Simulation summary

Si(100)-(2×1), with one H on each dimer atom, band of the bend of SiH bonded to three Si (6 modes per cell) at the reacting site before the step Si-H* + Hf(NEtMe)4 → Si-Hf(NEtMe)3* + HNEtMe, 1.2 nm² cell; rev-vdW-DF2 (remark: not checked against measurements); integrated IR absorption intensity per cell, polarised along the surface normal: 0.7 km/mol